Formula & Case & Theory & Remark & CBM shift upon doping, with host-core alignment [eV] & Spectral weight P_Km(k) of the conduction band edge state [%] & Zn contribution to the conduction band minimum [%] & Spin splitting at the bottom of the conduction band (E_minority − E_majority) [eV] \\
\hline
zinc-blende SiC (3C, F-43m) with 3.12% Zn substitution on the Si sublattice (1.5×10²¹ dopants/cm³) & periodic charge-neutral doping, pristine r2SCAN lattice constants, SOC not included & HSE06 on r²SCAN geometries & not checked against measurements; its carriers are neither clearly free nor bound & 0.150 & 96 & 2.2 & 0.012 \\